First-principles data

We ran LAK on r²SCAN geometries on the O atom (of those within 4 Å) whose 1s level changes most at an O vacancy (charge 0) in gallium zinc oxide (amorphous, 1 Ga per 5 Zn) (remark: such values missed their lab check; a learned potential made the glass) and found that its size of the quadrupole coupling C_Q of ¹⁷O (mean over 8 sites) is 3.31 MHz, its size of the quadrupole coupling C_Q of ¹⁷O (lowest of 8 sites) is 2.08 MHz, its size of the quadrupole coupling C_Q of ¹⁷O (highest of 8 sites) is 4.13 MHz and its scatter (1σ) of the size of the quadrupole coupling C_Q of ¹⁷O (over 8 sites) is 0.63 MHz. We ran LAK on r²SCAN geometries on a hydroxyl's O at interstitial H (charge -1; with two electrons trapped on metals) in amorphous InGaZnO4 (remark: such values missed their lab check; a learned potential made the glass; some sites may ionize in a larger cell; some sites aren't minima in HSE06; most sites include a lasting rearrangement of the glass; most sites are probably less stable than at charge +1) and found that its size of the quadrupole coupling C_Q of ¹⁷O (mean over the 14 sites where it's bonded to 1 In and 2 Zn) is 5.86 MHz. We ran HSE06 on r²SCAN geometries on the O atom (of those within 4 Å) whose 1s level changes most at an O vacancy (charge 0) in indium gallium oxide (amorphous, 1 In per 5 Ga) (remark: such values missed their lab check; a learned potential made the glass; some sites include a lasting rearrangement of the glass) and found that its size of the quadrupole coupling C_Q of ¹⁷O (mean over 8 sites) is 5.17 MHz, its size of the quadrupole coupling C_Q of ¹⁷O (lowest of 8 sites) is 3.28 MHz, its size of the quadrupole coupling C_Q of ¹⁷O (highest of 8 sites) is 6.73 MHz, its scatter (1σ) of the size of the quadrupole coupling C_Q of ¹⁷O (over 8 sites) is 1.02 MHz, its size of the quadrupole coupling C_Q of ¹⁷O (mean over the 4 sites where it's bonded to 3 Ga) is 5.44 MHz and its size of the quadrupole coupling C_Q of ¹⁷O (mean over the 3 sites where it's bonded to 1 In and 2 Ga) is 5.45 MHz. We ran DFT (r2SCAN) on a hydroxyl's O at interstitial H (charge +1) in Ga<sub>2</sub>O<sub>3</sub> (amorphous) (remark: such values missed their lab check; a learned potential made the glass; some sites include a lasting rearrangement of the glass) and found that its size of the quadrupole coupling C_Q of ¹⁷O (mean over 16 sites) is 6.08 MHz, its size of the quadrupole coupling C_Q of ¹⁷O (lowest of 16 sites) is 3.11 MHz, its size of the quadrupole coupling C_Q of ¹⁷O (highest of 16 sites) is 7.76 MHz and its scatter (1σ) of the size of the quadrupole coupling C_Q of ¹⁷O (over 16 sites) is 1.10 MHz. When the O atom (of those within 4 Å) whose 1s level changes most at an O vacancy holding one H (charge -1; with two electrons trapped on metals) in gallium zinc oxide (amorphous, 2 Ga per 1 Zn) is calculated with DFT (r2SCAN) (remark: such values missed their lab check; a learned potential made the glass; some sites include a lasting rearrangement of the glass; most sites are probably less stable than at charge +1), the size of the quadrupole coupling C_Q of ¹⁷O (mean over 6 sites) is 5.39 MHz, the size of the quadrupole coupling C_Q of ¹⁷O (lowest of 6 sites) is 4.63 MHz, the size of the quadrupole coupling C_Q of ¹⁷O (highest of 6 sites) is 6.11 MHz and the scatter (1σ) of the size of the quadrupole coupling C_Q of ¹⁷O (over 6 sites) is 0.64 MHz. We ran DFT (r2SCAN) on the O atom (of those within 4 Å) whose 1s level changes most at interstitial H (charge -1) in amorphous indium gallium zinc oxide with an atomic ratio of In:Ga:Zn = 2:3:1 (remark: such values missed their lab check; a learned potential made the glass; some sites include a lasting rearrangement of the glass; most sites probably have a lower form) and found that its size of the quadrupole coupling C_Q of ¹⁷O (mean over 8 sites) is 4.27 MHz, its size of the quadrupole coupling C_Q of ¹⁷O (lowest of 8 sites) is 2.54 MHz, its size of the quadrupole coupling C_Q of ¹⁷O (highest of 8 sites) is 6.54 MHz and its scatter (1σ) of the size of the quadrupole coupling C_Q of ¹⁷O (over 8 sites) is 1.16 MHz. We ran HSE06 on r²SCAN geometries on a hydroxyl's O at interstitial H (charge -1; with two electrons trapped on metals) in amorphous Ga-Zn oxide (Ga:Zn = 5:1) (remark: such values missed their lab check; a learned potential made the glass; some sites may ionize in a larger cell; some sites include a lasting rearrangement of the glass; most sites are probably less stable than at charge +1) and found that its size of the quadrupole coupling C_Q of ¹⁷O (mean over 8 sites) is 7.12 MHz, its size of the quadrupole coupling C_Q of ¹⁷O (lowest of 8 sites) is 6.30 MHz, its size of the quadrupole coupling C_Q of ¹⁷O (highest of 8 sites) is 8.01 MHz, its scatter (1σ) of the size of the quadrupole coupling C_Q of ¹⁷O (over 8 sites) is 0.62 MHz, its size of the quadrupole coupling C_Q of ¹⁷O (mean over the 4 sites where it's bonded to 2 Ga) is 6.99 MHz and its size of the quadrupole coupling C_Q of ¹⁷O (mean over the 3 sites where it's bonded to 1 Ga and 1 Zn) is 7.38 MHz. We ran DFT (r2SCAN) on the O atom (of those within 4 Å) whose 1s level changes most at interstitial H (charge -1) in amorphous In-Ga-Zn oxide (In:Ga:Zn = 1:2:1) (remark: such values missed their lab check; a learned potential made the glass; most sites include a lasting rearrangement of the glass; most sites probably have a lower form) and found that its size of the quadrupole coupling C_Q of ¹⁷O (mean over 15 sites) is 3.72 MHz, its size of the quadrupole coupling C_Q of ¹⁷O (lowest of 15 sites) is 2.66 MHz, its size of the quadrupole coupling C_Q of ¹⁷O (highest of 15 sites) is 5.43 MHz and its scatter (1σ) of the size of the quadrupole coupling C_Q of ¹⁷O (over 15 sites) is 0.87 MHz. We ran DFT (r2SCAN) on a hydroxyl's O at interstitial H (charge -1; with two electrons trapped on metals) in amorphous indium gallium zinc oxide with an atomic ratio of In:Ga:Zn = 10:1:1 (remark: such values missed their lab check; a learned potential made the glass; most sites may ionize in a larger cell; some sites aren't minima in HSE06; most sites include a lasting rearrangement of the glass; most sites are probably less stable than at charge +1) and found that its size of the quadrupole coupling C_Q of ¹⁷O (mean over the 7 sites where it's bonded to 3 In) is 5.59 MHz. When a hydroxyl's O at interstitial H (charge +1) in amorphous indium gallium zinc oxide with an atomic ratio of In:Ga:Zn = 2:1:2 is calculated with HSE06 on r²SCAN geometries (remark: such values missed their lab check; a learned potential made the glass; some sites aren't minima in HSE06; some sites include a lasting rearrangement of the glass), the size of the quadrupole coupling C_Q of ¹⁷O (mean over 14 sites) is 5.01 MHz, the size of the quadrupole coupling C_Q of ¹⁷O (lowest of 14 sites) is 3.62 MHz, the size of the quadrupole coupling C_Q of ¹⁷O (highest of 14 sites) is 6.61 MHz, the scatter (1σ) of the size of the quadrupole coupling C_Q of ¹⁷O (over 14 sites) is 0.78 MHz, the size of the quadrupole coupling C_Q of ¹⁷O (mean over the 3 sites where it's bonded to 2 In and 1 Zn) is 4.45 MHz and the size of the quadrupole coupling C_Q of ¹⁷O (mean over the 3 sites where it's bonded to 1 In and 1 Zn) is 5.16 MHz. We ran HSE06 on r²SCAN geometries on a hydroxyl's O at interstitial H (charge -1; with two electrons trapped on metals) in amorphous In-Ga-Zn oxide (In:Ga:Zn = 3:2:1) (remark: such values missed their lab check; a learned potential made the glass; some sites may ionize in a larger cell; some sites include a lasting rearrangement of the glass; most sites are probably less stable than at charge +1) and found that its size of the quadrupole coupling C_Q of ¹⁷O (mean over 8 sites) is 5.61 MHz, its size of the quadrupole coupling C_Q of ¹⁷O (lowest of 8 sites) is 4.36 MHz, its size of the quadrupole coupling C_Q of ¹⁷O (highest of 8 sites) is 6.44 MHz and its scatter (1σ) of the size of the quadrupole coupling C_Q of ¹⁷O (over 8 sites) is 0.86 MHz. We ran HSE06 on r²SCAN geometries on the O atom (of those within 4 Å) whose 1s level changes most at an O vacancy (charge 0) in amorphous indium gallium zinc oxide with an atomic ratio of In:Ga:Zn = 1:3:6 (remark: such values missed their lab check; a learned potential made the glass; some sites may ionize in a larger cell; some sites include a lasting rearrangement of the glass) and found that its size of the quadrupole coupling C_Q of ¹⁷O (mean over 17 sites) is 4.11 MHz, its size of the quadrupole coupling C_Q of ¹⁷O (lowest of 17 sites) is 1.77 MHz, its size of the quadrupole coupling C_Q of ¹⁷O (highest of 17 sites) is 5.97 MHz, its scatter (1σ) of the size of the quadrupole coupling C_Q of ¹⁷O (over 17 sites) is 1.26 MHz, its size of the quadrupole coupling C_Q of ¹⁷O (mean over the 3 sites where it's bonded to 2 Ga and 1 Zn) is 5.26 MHz and its size of the quadrupole coupling C_Q of ¹⁷O (mean over the 6 sites where it's bonded to 1 Ga and 3 Zn) is 3.56 MHz. When the O atom (of those within 4 Å) whose 1s level changes most at an O vacancy (charge 0) in indium zinc oxide (amorphous, 1 In per 5 Zn) is calculated with LAK on r²SCAN geometries (remark: such values missed their lab check; a learned potential made the glass; some sites may ionize in a larger cell), the size of the quadrupole coupling C_Q of ¹⁷O (mean over 8 sites) is 2.62 MHz, the size of the quadrupole coupling C_Q of ¹⁷O (lowest of 8 sites) is 1.21 MHz, the size of the quadrupole coupling C_Q of ¹⁷O (highest of 8 sites) is 4.07 MHz, the scatter (1σ) of the size of the quadrupole coupling C_Q of ¹⁷O (over 8 sites) is 0.99 MHz, the size of the quadrupole coupling C_Q of ¹⁷O (mean over the 3 sites where it's bonded to 1 In and 3 Zn) is 3.17 MHz and the size of the quadrupole coupling C_Q of ¹⁷O (mean over the 3 sites where it's bonded to 4 Zn) is 2.15 MHz. When the O atom (of those within 4 Å) whose 1s level changes most at an O vacancy (charge +2) in amorphous In-Ga-Zn oxide (In:Ga:Zn = 4:1:1) is calculated with HSE06 on r²SCAN geometries (remark: such values missed their lab check; a learned potential made the glass; some sites include a lasting rearrangement of the glass), the size of the quadrupole coupling C_Q of ¹⁷O (mean over the 3 sites where it's bonded to 3 In) is 6.03 MHz. We ran DFT (r2SCAN) on a hydroxyl's O at interstitial H (charge -1; with two electrons trapped on metals) in amorphous indium gallium zinc oxide with an atomic ratio of In:Ga:Zn = 1:1:2 (remark: such values missed their lab check; a learned potential made the glass; some sites may ionize in a larger cell; some sites aren't minima in HSE06; most sites include a lasting rearrangement of the glass; most sites are probably less stable than at charge +1) and found that its size of the quadrupole coupling C_Q of ¹⁷O (mean over 21 sites) is 5.54 MHz, its size of the quadrupole coupling C_Q of ¹⁷O (lowest of 21 sites) is 2.83 MHz, its size of the quadrupole coupling C_Q of ¹⁷O (highest of 21 sites) is 7.17 MHz, its scatter (1σ) of the size of the quadrupole coupling C_Q of ¹⁷O (over 21 sites) is 1.08 MHz, its size of the quadrupole coupling C_Q of ¹⁷O (mean over the 4 sites where it's bonded to 1 In, 1 Ga and 1 Zn) is 5.01 MHz and its size of the quadrupole coupling C_Q of ¹⁷O (mean over the 9 sites where it's bonded to 1 In and 2 Zn) is 5.55 MHz. When a hydroxyl's O at interstitial H (charge +1) in amorphous indium gallium zinc oxide with an atomic ratio of In:Ga:Zn = 1:3:2 is calculated with HSE06 on r²SCAN geometries (remark: such values missed their lab check; a learned potential made the glass), the size of the quadrupole coupling C_Q of ¹⁷O (mean over 21 sites) is 5.74 MHz, the size of the quadrupole coupling C_Q of ¹⁷O (lowest of 21 sites) is 2.81 MHz, the size of the quadrupole coupling C_Q of ¹⁷O (highest of 21 sites) is 7.34 MHz, the scatter (1σ) of the size of the quadrupole coupling C_Q of ¹⁷O (over 21 sites) is 1.22 MHz, the size of the quadrupole coupling C_Q of ¹⁷O (mean over the 4 sites where it's bonded to 1 In and 1 Ga) is 6.20 MHz and the size of the quadrupole coupling C_Q of ¹⁷O (mean over the 3 sites where it's bonded to 1 In, 1 Ga and 1 Zn) is 5.82 MHz. We ran HSE06 on r²SCAN geometries on the O atom (of those within 4 Å) whose 1s level changes most at an O vacancy holding one H (charge -1; with two electrons trapped on metals) in indium zinc oxide (amorphous, 2 In per 1 Zn) (remark: such values missed their lab check; a learned potential made the glass; most sites may ionize in a larger cell; some sites aren't minima in HSE06; most sites include a lasting rearrangement of the glass; most sites are probably less stable than at charge +1) and found that its size of the quadrupole coupling C_Q of ¹⁷O (mean over 4 sites) is 3.93 MHz, its size of the quadrupole coupling C_Q of ¹⁷O (lowest of 4 sites) is 2.95 MHz, its size of the quadrupole coupling C_Q of ¹⁷O (highest of 4 sites) is 5.57 MHz and its scatter (1σ) of the size of the quadrupole coupling C_Q of ¹⁷O (over 4 sites) is 1.19 MHz. When the O atom (of those within 4 Å) whose 1s level changes most at an O vacancy (charge +2) in indium zinc oxide (amorphous, 1 In per 3 Zn) is calculated with HSE06 on r²SCAN geometries (remark: such values missed their lab check; a learned potential made the glass; some sites include a lasting rearrangement of the glass), the size of the quadrupole coupling C_Q of ¹⁷O (mean over 16 sites) is 3.07 MHz, the size of the quadrupole coupling C_Q of ¹⁷O (lowest of 16 sites) is 2.04 MHz, the size of the quadrupole coupling C_Q of ¹⁷O (highest of 16 sites) is 5.22 MHz, the scatter (1σ) of the size of the quadrupole coupling C_Q of ¹⁷O (over 16 sites) is 0.83 MHz, the size of the quadrupole coupling C_Q of ¹⁷O (mean over the 4 sites where it's bonded to 2 In and 2 Zn) is 2.77 MHz and the size of the quadrupole coupling C_Q of ¹⁷O (mean over the 6 sites where it's bonded to 1 In and 3 Zn) is 2.65 MHz. When a hydroxyl's O at interstitial H (charge -1; with two electrons trapped on metals) in amorphous Ga-Zn oxide (Ga:Zn = 1:2) is calculated with HSE06 on r²SCAN geometries (remark: such values missed their lab check; a learned potential made the glass; some sites may ionize in a larger cell; some sites include a lasting rearrangement of the glass; most sites are probably less stable than at charge +1), the size of the quadrupole coupling C_Q of ¹⁷O (mean over 8 sites) is 5.74 MHz, the size of the quadrupole coupling C_Q of ¹⁷O (lowest of 8 sites) is 2.99 MHz, the size of the quadrupole coupling C_Q of ¹⁷O (highest of 8 sites) is 6.72 MHz and the scatter (1σ) of the size of the quadrupole coupling C_Q of ¹⁷O (over 8 sites) is 1.18 MHz.